First-principles data

Ni2Mn, slab model of the (001) surface, about 11 Å thick ({100} on the underlying cubic axes) by DFT-HSE06 → magnetic moment per atom 1.8 Bohr magnetons per atom
CoFe3Mn(110) surface (space group No. 44), 4.0 Å film by mBEEF → magnetic moment per atom 2.8 Bohr magnetons per atom
AlB2-type zirconium boride (space group No. 191), Ru substituting for Zr, 1 in 8 by OFR2 → density of electronic states g(E) within roughly 0.4 eV on either side of the Fermi level 0.236 states/eV per atom
K2CdGeSe4 (space group I-42m), (100) surface, 4.0 Å film by DFT-PBEsol → surface formation energy 0.2 J/m2
BaRh4O8 (space group R-3m), S substituting for O (site 1 of 2), 1 in 16 by DFT (LDA) (remark: doubtful: it includes the strain energy of another functional's geometry) → substitution energy E_sub 1.2 eV
RbGaPH (space group P3m1) by DFT-PBEsol → effective mass of electrons 0.14 m_e
TiTa3W2N6 (space group P3m1) by DFT-HSE06 → maximum spin magnetic moment on a single atom 0.334 μ_B
Mo3Ti2(11-20) surface (space group No. 166), 13.2 Å film by r2SCAN+SOC → density of electronic states g(E) within roughly 0.2 eV on either side of the Fermi level 0.978 states/eV per atom
rock-salt hafnium mononitride (space group No. 225), Li substituting for Hf, 12.5% Li by DFT-r2SCAN → lattice parameter a 4.488 angstrom, mean dopant–neighbour distance over the 6 closest atoms 2.277 angstrom, relative change in volume per atom -1.568 %
Y5NiPb3 (space group P63/mcm), neutral Y-on-Ni antisite, 36-atom cell by DFT-r2SCAN → mean radial shift ⟨Δr⟩ of the defect's first neighbours (negative if inward) 0.477 angstrom, maximum change in position of a host atom 0.560 angstrom
Al3CuMg3Ge2 (space group No. 157), Sb substituting for Ge, 1 in 6 by HISS → density of electronic states g(E) within roughly 0.4 eV on either side of the Fermi level 0.217 states/eV per atom
In2Ni2Ca(010) surface (space group No. 12), 9.9 Å film by HSE12s (remark: doubtful) → density of electronic states g(E) within roughly 0.2 eV on either side of the Fermi level 0.459 states/eV per atom
ordered Mg0.875Zn0.125O (space group No. 8) by HISS → computed maximum gap around the Fermi energy 5.588 eV, computed HOMO-LUMO energy gap ΔEHL 5.588 eV
BeGeN2 (space group No. 122) by PET-OMAD-S (machine-learned potential) (remark: without LO-TO splitting) → highest Γ-point phonon frequency 760 1/cm
ordered Sn0.0625Si0.4375Ge0.5 (space group No. 38), neutral Ge vacancy (site 3 of 4), 32-atom cell by DFT-r2SCAN → mean radial shift ⟨Δr⟩ of the defect's first neighbours (negative if inward) -0.656 angstrom, maximum change in position of a host atom 2.507 angstrom
TiHf4S4Se6 (space group No. 156), neutral Hf vacancy (site 3 of 4), 45-atom cell, from the pure elements by r2SCAN+D3(BJ) → defect formation energy 7.9 eV
Pt3Zr2Se10 (space group No. 12), freestanding sheet, 1 layer by DFT (LDA) → reciprocal of the direction-averaged inverse hole effective mass 0.228 m_e
MgCdHg3Te5 (space group Imm2), (010) surface, 4.6 Å film by AM05 → ionization energy 5.2 eV
selenium disulphide (space group No. 1), Sb substituting for Se (site 1 of 2), 1 in 12 by mBEEF → net magnetic moment of the simulation cell (spin only) 0.999 μ_B, maximum spin magnetic moment on a single atom 0.374 μ_B
W2VCN2 (space group No. 187), neutral vanadium vacancy, 24-atom cell by BEEF-vdW → density of electronic states g(E) within roughly 0.4 eV on either side of the Fermi level 0.353 states/eV per atom
In2GaAs3 (space group R3), Fe substituting for Ga (site 1 of 2), 1 in 4 by DFT-r2SCAN → substitution energy E_sub 1.5 eV
Ga5Zr3(110) surface (space group No. 63), 11.0 Å film by HISS → computed band-gap energy 0.0 eV
Al3Cu2PtZr3 (space group No. 157), neutral Zr vacancy, 27-atom cell by r2SCAN+SOC → density of electronic states g(E) within roughly 0.4 eV on either side of the Fermi level 0.589 states/eV per atom
Ga3In2AsSb4(010) surface (space group No. 44), 8.8 Å film by DFT-r2SCAN → electron affinity (EA) 4.2 eV